We ran HSE06 on tetragonal SnCoAg2S4 (I-42m) and found that its largest local spin magnetic moment μ_spin is 2.591 μ_B.
When Zr3RuAl3Sn2 (P-62m) is calculated with MACE-MPA-0 (machine-learned potential) (remark: without LO-TO splitting), the highest-frequency Γ mode without LO–TO splitting is 325 cm-1.